DFT (r2SCAN) run on hexagonal Ca6MnN5 in P63/mcm, at T = 600 K finished: median mean free path (MFP) of heat-conducting phonons = 10 nm, v_median of heat-carrying phonons = 3.6 km s⁻¹, median lifetime of heat-carrying phonons = 2.4 ps
DFT (r2SCAN) run on Ca2Mg2As2O in I4/mmm, at 600 K finished: median mean free path (MFP) of heat-conducting phonons = 12 nm, v_median of heat-carrying phonons = 3.3 km s⁻¹, median lifetime of heat-carrying phonons = 3.5 ps
DFT (r2SCAN) run on monoclinic Fe2Sc2Zr3 in C2/m, at T = 600 K finished: median mean free path (MFP) of heat-conducting phonons = 6.9 nm, v_median of heat-carrying phonons = 2.1 km s⁻¹, median lifetime of heat-carrying phonons = 3.3 ps
r2SCAN+U run on orthorhombic Ba4NiO8Sb in Cmmm, at T = 600 K finished: median mean free path (MFP) of heat-conducting phonons = 17 nm, v_median of heat-carrying phonons = 2.6 km s⁻¹, median lifetime of heat-carrying phonons = 6.1 ps
DFT (r2SCAN) run on HfZr2Ni4Bi2Sb2 in I-42m, at 600 K finished: median mean free path (MFP) of heat-conducting phonons = 40 nm, v_median of heat-carrying phonons = 2.4 km s⁻¹, median lifetime of heat-carrying phonons = 15 ps
DFT (r2SCAN) run on GaN in P42/mnm, at 300 K finished: median mean free path (MFP) of heat-conducting phonons = 670 nm, v_median of heat-carrying phonons = 3.9 km s⁻¹, median lifetime of heat-carrying phonons = 140 ps
DFT (r2SCAN) run on orthorhombic NOTe2Y3 in Pnma, at T = 300 K finished: median mean free path (MFP) of heat-conducting phonons = 19 nm, v_median of heat-carrying phonons = 1.9 km s⁻¹, median lifetime of heat-carrying phonons = 9.6 ps
DFT (r2SCAN) run on trigonal AgF6MgRh in P-31c, at T = 600 K finished: median mean free path (MFP) of heat-conducting phonons = 3.7 nm, v_median of heat-carrying phonons = 1.7 km s⁻¹, median lifetime of heat-carrying phonons = 2.2 ps